DFT results

Within DD-RSH-CAM, a substitutional fluorine impurity at the sulfur site (F_{S}) in wurtzite CdS (No. 186) (remark: this method missed its lab check) is found to have a (+/−) thermodynamic transition level above the valence band edge of 2.64 eV and a (+/−) thermodynamic transition level below the conduction band edge of 0.17 eV.